formula  case  theory  formed Sb-Ge bond length in the final state (FS) [Å]  formed H-Si bond length in the final state (FS) [Å]
clean Si(001)-(2×1) surface  reaction SbH3(g) → SbH2* + H* (dissociative adsorption; SbH2 goes to the Ge atom and H to the Si atom) at neighbouring atoms of two dimers in one row (bare Si and bare Ge), cell cross-section 2.36 nm² parallel to the surface  r²SCAN+rVV10  2.64  1.49